| Compound | Case | Method | Remark | Zinc-67 quadrupolar coupling C_Q [MHz] |
|---|---|---|---|---|
| amorphous InGaZnO4 (cooled at 270 K/ps) | Zn atom (bonded to 4 O at 1.91 to 2.06 Å), defect-free, quenched sample 8 | LAK on r2SCAN geometries | such values missed their lab check; a learned potential made the glass | -23.2 |